DFT results

compound; case; method; remark; result
BHOC(CF3)(CHC(CF3)(O)) adsorbed on the Ru (0001) facet; -; r²SCAN+rVV10//rev-vdW-DF2; "the same calculation in rev-vdW-DF2 missed its lab check; some starts fell apart, so it may be short-lived"; formation energy (against BH3(g), H2O(g), CH4(g), HF(g) and H2(g)) 5.53 eV
fluorine interstitial in low-density a-InGaZnO4 with a density of 5.24 g cm⁻³; site of a threefold-coordinated fluoride anion at charge -1, F bound to Zn at 2.13 and 2.17 Å and In at 2.28 Å, EF at the bottom of the conduction band, ½F2 reference; HSE06 (relaxed in HSE06); "a learned potential made the glass; not checked against measurements; one site in one model"; formation energy (charge -1) -3.14 eV
Mo(N(CH3)2)2 adsorbed on Mo(111); -; r²SCAN+rVV10//rev-vdW-DF2; the same calculation in rev-vdW-DF2 missed its lab check; formation energy (against Mo(s), CH4(g), NH3(g) and H2(g)) 1.18 eV
CH2OH_ads on iridium (211); -; optB88-vdW//rev-vdW-DF2; "the same calculation in rev-vdW-DF2 missed its lab check; some starts fell apart, so it may be short-lived"; formation energy (against CH4(g), H2O(g) and H2(g)) 0.24 eV